DFT results

Q: What does MS0 give for neutral Va_{B} in barium yttrium boride (BaYB₁₂) (Fm3̄m) (56-atom cell, from the pure elements) (remark: doubtful: it includes the strain energy of another functional's geometry)?
A: The formation energy E_f is 3.98 eV.